Simulation summary

Formula, Space group, Method, Remark, Energy relative to the composition-weighted average of SrO and BaO in their Fm-3m forms [meV per atom]
Ba3SrO4, Pm-3m, rSCAN, doubtful: it includes the strain energy of another functional's geometry, 39.93